GaN (gallium(III) nitride), Zn_Ga–Mn_Ga complex, charge 0, spin 3/2, about Cs symmetry, nucleus: Ga with 4 N at 1.94 to 1.98 Å, 3.18 Å from the atom with the most spin, mean of 2 alike / HSE06 (remark: the isotropic part lacks core polarization) / isotropic ⁶⁹Ga hyperfine coupling a 12.3 MHz / axial ⁶⁹Ga hyperfine coupling b (A∥ = a + 2b) 0.73 MHz